Q: What does r²SCAN+rVV10 give for Lu₂Te₅O₁₃ (space group P-1)?
A: The mean Bader charge (Lu) is 2.28 e, the mean Bader charge (Te) is 2.41 e and the mean Bader charge (O) is -1.28 e.

Q: What does r2SCAN give for Y₂Rh₂Ga (space group C2/c)?
A: The mean Bader charge (Y) is 1.63 e, the mean Bader charge (Rh) is -1.49 e and the mean Bader charge (Ga) is -0.28 e.

Task: estimate the r2SCAN result for filled beta-Mn-type Mo₃Pd₂N.
Answer: mean Bader charge (Mo) 0.93 e, mean Bader charge (Pd) -0.63 e and mean Bader charge (N) -1.51 e

Q: What does r2SCAN give for sigma-phase Nb₂Pt?
A: The mean Bader charge (Nb) is 0.80 e and the mean Bader charge (Pt) is -1.60 e.

Task: estimate the r2SCAN result for Ca4GaNbO8 (space group P21/c).
Answer: mean Bader charge (Ca) 1.59 e, mean Bader charge (Ga) 1.86 e, mean Bader charge (Nb) 2.82 e and mean Bader charge (O) -1.38 e

Task: estimate the r2SCAN result for Ti₂V₃Ru (space group P6₃/mmc).
Answer: mean Bader charge (Ti) 1.21 e, mean Bader charge (V) -0.06 e and mean Bader charge (Ru) -2.24 e

Q: What does r2SCAN give for Sn₂Ge₂O₇ (space group P-1)?
A: The mean Bader charge (Sn) is 2.08 e, the mean Bader charge (Ge) is 2.49 e and the mean Bader charge (O) is -1.31 e.

Q: What does r2SCAN give for ordered W₀.₅Mo₀.₅Ni (space group Pm)?
A: The mean Bader charge (W) is 0.38 e, the mean Bader charge (Mo) is 0.44 e and the mean Bader charge (Ni) is -0.41 e.

Q: What does r2SCAN give for Ag₆Au₂Sb (space group Immm)?
A: The mean Bader charge (Ag) is 0.10 e, the mean Bader charge (Au) is -0.31 e and the mean Bader charge (Sb) is 0.00 e.

Task: estimate the r²SCAN+rVV10 result for Bi₂MgSe₄ (space group Fd-3m).
Answer: mean Bader charge (Bi) 1.22 e, mean Bader charge (Mg) 1.65 e and mean Bader charge (Se) -1.02 e

Task: estimate the r2SCAN result for Cd4OF6 (space group P42/nmc).
Answer: mean Bader charge (Cd) 1.46 e, mean Bader charge (O) -1.20 e and mean Bader charge (F) -0.77 e

Q: What does r2SCAN give for V₄NiGeC₂ (space group P-6m2)?
A: The mean Bader charge (V) is 1.27 e, the mean Bader charge (Ni) is -0.78 e, the mean Bader charge (Ge) is -0.77 e and the mean Bader charge (C) is -1.76 e.

Task: estimate the r²SCAN+rVV10 result for K₃Ce₂ScSe₆ (space group C2/m).
Answer: mean Bader charge (K) 0.80 e, mean Bader charge (Ce) 1.81 e, mean Bader charge (Sc) 1.84 e and mean Bader charge (Se) -1.31 e

Task: estimate the r2SCAN result for Zr₃Al₃Si₂ (space group P-62m).
Answer: mean Bader charge (Zr) 1.27 e, mean Bader charge (Al) 0.32 e and mean Bader charge (Si) -2.39 e

Q: What does r²SCAN+rVV10 give for C₁₆H₆Cl₂N₄ (space group P2₁/c)?
A: The mean Bader charge (C) is 0.30 e, the mean Bader charge (H) is 0.11 e, the mean Bader charge (N) is -1.24 e and the mean Bader charge (Cl) is -0.21 e.

Q: What does r²SCAN+rVV10 give for C₂H₃CuN₄S (space group P2₁/c)?
A: The mean Bader charge (Cu) is 0.73 e, the mean Bader charge (C) is 0.39 e, the mean Bader charge (N) is -0.47 e, the mean Bader charge (H) is 0.08 e and the mean Bader charge (S) is 0.13 e.